DFT results

Mg6Pb2Si (space group Immm), (110) surface | r2SCAN meta-GGA | ionization energy: 3.4 eV
GaAl3N4 (space group Pm, #6), substitutional Pd impurity at the Ga site (PdGa) | r²SCAN, against HSE06's band edges | defect's donor level, below the conduction-band bottom: 3.61 eV | defect's acceptor level, above the valence-band top: 2.66 eV | defect's deepest level, from the nearer band edge: 2.27 eV | peak of the defect's emission: 2.19 eV | defect's classical barrier to capture: 2.51 eV